[r2SCAN ΔSCF on r2SCAN+rVV10 geometries] clean monoclinic ZrO2(-111) surface, surface Zr atom (bonded to 6 O, and to O of the adsorbate; 1.0 Å below the adsorbate-free surface's top heavy atom; one of 2 alike) beside intact adsorbed hexafluoroacetylacetone (enol), coverage 0.75 per nm² (remark: its lab check passed, but had no case like this; at best metastable, as a reacted form is lower; less sure for a transition metal in a compound): Zr 3d5/2 chemical shift referenced to the substrate's own Zr 3d5/2 line = 0.13 eV, initial-state component of the Zr 3d5/2 binding energy shift with respect to the substrate line = 0.11 eV, Zr 3d5/2 core-level shift from the substrate line (final-state part only) = 0.02 eV